{"compound": "bare Mo(110) versus amorphous Si₃N₄ with surface densities of 4.3 nm⁻² NH₂ and 4.3 nm⁻² NH", "system": "initial uptake of bis(acetylacetonato)dioxomolybdenum after the inhibitor (dimethylamino)trimethylsilane (100 Pa; a full layer wherever it stays), precursor pressure of 10 Pa", "method": "transition-state theory on r2SCAN+rVV10 (no better than guessing on published processes)", "remark": "this method missed its lab check on sticking probabilities; first steps on ideal surfaces, not a film's selectivity; one patch of a glass that a learned potential made; the slab has a lower form; this approach missed its lab check on selectivity; uptake on Mo(110) may be too high; uptake on Si3N4 may be too low", "log10 of the uptake rate on Mo(110) over that on Si3N4 (150 °C)": 1.2, "log10 of the uptake rate on Mo(110) over that on Si3N4 (250 °C)": 2.2, "log10 of the uptake rate on Mo(110) over that on Si3N4 (350 °C)": 3.0}